First-principles data

Task: estimate the DFT-PBEsol result for NiTaF6 [Fm-3m, cubic] (remark: doubtful: two programs disagree under PBEsol).
Answer: density of states within about 0.2 eV of the Fermi level 0.977 states/eV per atom

Task: estimate the DFT-PBEsol result for Ti2Rh [I4/mmm, tetragonal] (-1.2% (001) biaxial strain) (remark: doubtful: the average over energy may be far from the value at the Fermi level itself, and can even change the other way).
Answer: density of states within about 0.2 eV of the Fermi level 0.451 states/eV per atom